| compound | space group | case | measured | method | remark | result |
|---|---|---|---|---|---|---|
| TaV2B6 | P6/mmm | - | - | r²SCAN | - | shear modulus G 240.7 GPa; elastic modulus 570 GPa |
| tetragonal intermetallic Mn3Cu4Be2Bi | P4/nmm, No. 129 | - | - | r2SCAN+rVV10 | - | formation energy from the elements 0.0 eV atom⁻¹ |
| MgCoO2 | R-3m | double counting: following, kelvin: 600 | - | PBEsol+DMFT at 600 K, paramagnetic | - | computed energy gap of the paramagnetic state from dynamical mean-field theory 4.4 eV; largest persistent on-site moment along one axis in the paramagnetic DMFT solution 2.9 Bohr magnetons; largest equal-time local moment along one axis in DMFT 2.90 Bohr magnetons |
| cubic sodium platinum hydride Na2PtH6 | Fm-3m, No. 225 | - | - | GGA-PBE | - | mean atomic volume 11 Å3/atom |
| hexagonal zirconium tantalum boride ZrTaB4 | P6/mmm, No. 191 | - | - | r²SCAN | - | net magnetization 0.0 μ_B/atom |
| rhombohedral intermetallic Th2ReOs3 | R-3m, No. 166 | - | - | r²SCAN | metallic, and in good metals electrons carry most of the heat | Debye average elastic wave velocity (v_m) 1.80 km s⁻¹; max. P-wave velocity V_P over all directions 4.41 km s⁻¹; minimum acoustic velocity v_min over all propagation directions 1.22 km s⁻¹; polycrystalline acoustic impedance 69.3 MRayl; minimum lattice thermal conductivity at room temperature (Cahill model) 0.53 W/(m K) |
| monoclinic lithium iron sulfide LiFe4S5 | P2/c, No. 13 | - | - | r²SCAN | - | mass per unit volume 3.26 g/cm3; cohesive energy E_c 4.18 eV atom⁻¹ |
| B2 RbCl | - | - | RbCl (Fm-3m): band gap 8.29 eV; RbCl (halite type, Fm-3m): density 2.8 g/cm³ | HSE | - | computed smallest direct gap 6.29 eV; mass per unit volume 3.21 g/cm3; E_hull (compound itself excluded from the hull) 56 meV atom⁻¹ |
| K2C3O4F6 | Cm | - | - | PBE0 | - | formation energy from the elements -1.9 eV atom⁻¹ |
| monoclinic magnesium beryllium hydride MgBe2H6 | C2, No. 5 | - | - | r²SCAN | - | mean atomic volume 9 Å3/atom |
| orthorhombic intermetallic Y12Ni2Cu2Zn3 | Immm, No. 71 | - | - | r2SCAN+rVV10 | - | formation energy from the elements -0.2 eV atom⁻¹ |
| tetragonal gadolinium nickel silicide GdNi2Si2 | I4/mmm, No. 139 | - | - | r²SCAN | - | maximum local moment m_max 7.10 Bohr magnetons; saturation magnetization 0.00 T; abs((N_↑ − N_↓)/(N_↑ + N_↓)) at E_F 0.0 %; E(lowest non-FM order) − E(FM) -4 meV per magnetic atom |
| α-MnTe | - | - | - | r2SCAN+rVV10 | - | net magnetization 0.0 μ_B/atom |
| cubic intermetallic VOs | Pm-3m, No. 221 | - | - | r²SCAN | - | net magnetization 0.4 μ_B/atom |
| LiCo2CrO4 | C2/c | - | - | r2SCAN+U | - | formation energy from the elements -1.8 eV atom⁻¹ |
| tetragonal intermetallic Sc2OsIr | P4/mmm, No. 123 | - | - | r²SCAN | - | net magnetization 0.0 μ_B/atom |